Computed values

Compound & Symmetry & Case & Method & Remark & Calculated min. direct gap [eV] \\
\hline
orthorhombic Si$_{3}$C & Pmn2$_{1}$, No. 31 & (100) facet, film 10.0 angstroms in thickness & PBEsol & - & 0.702 \\
monoclinic BaSe$_{2}$ & C2/c, No. 15 & - & HSE06@PBE & - & 1.692 \\
tetragonal Pb$_{4}$SnSe$_{5}$ & I4/mmm, No. 139 & (100) facet, film 4.4 angstroms in thickness & PBE & - & 1.410 \\
tetragonal ordered Sc$_{0.5}$In$_{0.5}$N & I4$_{1}$/amd, No. 141 & (001) facet, film 6.8 angstroms in thickness & PBEsol & doubtful: the gap is so narrow that the bands may be crossed or inverted & 0.742 \\
rhombohedral In$_{5}$NP$_{2}$As$_{2}$ & R3m, No. 160 & (11$\bar{2}$0) facet, film 4.2 angstroms in thickness & RPBE & - & 1.700 \\
monoclinic Al$_{6}$As$_{4}$SbP & Cm, No. 8 & (010) facet, film 12.3 angstroms in thickness & PBEsol+D3(BJ) & - & 1.237 \\
HfZrO4 & P21/c & (001) surface, 10.7 Å film & PBEsol & - & 3.598 \\
monoclinic AuTlI$_{4}$ & P2$_{1}$/c, No. 14 & 2D sheet, 1 ML & HSE06@PBE & - & 1.373 \\
hexagonal Ca$_{3}$S$_{2}$Se & P$\bar{6}$m2, No. 187 & (11$\bar{2}$0) facet, film 4.0 angstroms in thickness & r2SCAN & - & 3.271 \\
Cu2GaBS4 & I-4 & (100) surface, 5.1 Å film & PBE+D3(BJ) & - & 1.298 \\
BiSi2TaO8 & I-4m2 & (100) surface, 10.3 Å film & HSE06@PBE & - & 3.863 \\
MgTaNbO6 & P-421m & (100) surface, 9.5 Å film & HSE06@PBE & - & 4.870 \\
rhombohedral ordered AlP$_{0.5}$As$_{0.5}$ & R3m, No. 160 & - & LDA & - & 2.176 \\
InGaS2 & R3m & sheet, 2 layers & HSE06@PBE & - & 2.307 \\
SnGeSiN4 & P21/m & (010) surface, 7.8 Å film & HSE06+D3(BJ) & - & 1.187 \\
monoclinic BaPbSn$_{2}$F$_{8}$ & C2/m, No. 12 & - & GLLB-SC & - & 6.540 \\